Simulation summary

Mg17Sr2 (space group No. 166), (10-11) face; r2SCAN+rVV10; workfunction 3.43 eV
arsenic triselenide (As2Se3) (space group No. 166); r2SCAN+D4; density 5.53 g cm⁻³; energy above the convex hull of competing phases 43 meV atom⁻¹; vs measured: As2Se3 (amorphous): density 4.62 g/cm³ (290 K)
Fe4Ge (space group No. 87); r2SCAN; density 8.09 g cm⁻³; energy above the convex hull of competing phases 36 meV atom⁻¹; E_coh 4.54 eV atom⁻¹; density of states at the Fermi level 0.54 per eV per atom
AlW2 (space group No. 139); r2SCAN; modulus of rigidity (G) 100 GPa; Young's modulus 263 GPa
ErZr3Ir2 (space group Fd-3m); r2SCAN; incompressibility 115 GPa
Au2Cu3 (space group No. 83), (121) face; PET-MAD, on structures that it relaxed and DFT didn't (remark: on (121), O next to Cu, H to Au and Cu); activation energy for dissociative chemisorption of H2O(g) (ML potential energies and geometries) 0.55 eV; H2O dissociation barrier from the adsorbed state, with energies and relaxed structures from a machine-learned interatomic potential 0.98 eV; MLIP transition-state energy for H2O dissociation on MLIP-relaxed structures 0.55 eV; co-adsorption energy of neighbouring H2O fragments from a machine-learning interatomic potential at its own optimised geometries -0.15 eV
K2CaWO2(PO4)2 (space group C2); r2SCAN; calculated VBM–CBM gap 3.61 eV
Sc3AgS (space group Pnma); r2SCAN; incompressibility 82 GPa
HgZn3Se4 (space group Pmn21), (010) surface; r2SCAN; ionization potential 5.82 eV
AlKTe2 (space group No. 140); HISS; HISS-predicted energy gap 2.76 eV; calculated HISS minimum direct gap minus fundamental gap 0.10 eV
MgCa3O4 (space group No. 65), Fe interstitial defect (Fe_i); the study of a defect (r2SCAN, against HSE06's band edges); defect formation energy E_f (EF at midgap, most favorable chemical potentials) 3.11 eV; interstitial formation energy at mid-gap (elemental reference) 3.11 eV
V2SiO5 (space group No. 70); r2SCAN; ΔHf -2.79 eV atom⁻¹